First-principles data

Calculations on an O atom (bonded to 2 In, 1 Ga and 1 Zn; to 1 In, 1 Ga and 2 Zn without the defect; 2.81 Å from the defect) at interstitial H (charge -1; as H on metal; nearest metals Zn at 1.6 Å, Zn at 1.7 Å, In at 3.2 Å, In at 3.2 Å and Ga at 3.3 Å) in a-InGaZnO$_4$ with LAK on r2SCAN geometries (remark: such values missed their lab check; a learned potential made the glass; usually not the lowest form at this charge) yield a ¹⁷O C_Q of 0.76 MHz.
Calculations on the gas-phase dissociative electron attachment e⁻ + Si(tBu)Cl3 → SiCl3⁻ + tBu with ωB97M-V//ωB97X-D3(BJ) (remark: not checked against measurements) yield a thermochemical threshold at 0 K of 0.70 eV.
Calculations on an ordered monolayer of the phosphonic acid C8H19O3P (R-PO(OH)2 → RPO3H* + ½ H2, R = octyl) on bare Ru(0001) (4.54 molecules per nm², 2 per cell) with rev-vdW-DF2 (remark: not checked against measurements) yield a per-molecule reaction energy ΔE$_r$ (from the uncoated surface and gaseous reactant, ΔE$_r$ < 0 favorable) of -2.68 eV, a reaction energy per unit area relative to the uncoated surface and gas-phase molecules (negative = favorable) of -12.2 eV/nm² and a bare-surface work function Φ$_0$ of 5.34 eV.
Calculations on the reaction O-H* + HfCp(NMe2)3 → O-Hf(C5H5)(NMe2)2* + HNMe2 (HfCp(NMe2)3 = (cyclopentadienyl)tris(dimethylamido)hafnium) at a full inhibitor layer of 1,2,4-triazole (bound by triazole + OH* → C2H2N3* + H2O; 3.4 per nm²), less one molecule per cell, on amorphous SiO$_2$ surface bearing 4.1 OH groups per nm² (1.45 nm² of surface per supercell) with ωB97M-V//r2SCAN+rVV10 (remark: not checked against measurements; from a constrained structure, not a true saddle; one patch of a glass that a learned potential made; the slab has a lower form) yield an E$_{TS}$ − E(separated reactants) of -0.83 eV, an energy barrier with respect to the adsorbed state of 0.21 eV and a transition-state destabilization by the inhibitor (positive if raised), inhibited minus uninhibited surface at their respective best sites of 0.88 eV.